DFT (LDA) run on AgRu (P4/mmm) (remark: doubtful) finished: net spin moment = 0.00 μ_B/atom